DFT results

SrAgScS3 (P21/m) by HSE06 → computed band gap 1.6 eV